At the PET-MAD-S 1.6 (machine-learned potential) level, intermetallic Ru₃Mo₅ [C2/m] shows a volume of 14.9 Å³/atom.
At the DFT-PBE level, barium hafnium zirconium oxide (Ba₃HfZr₂O₉) [P4/mmm] (remark: doubtful) shows a hole eff. mass (directional harmonic avg.) of 1.270 mₑ.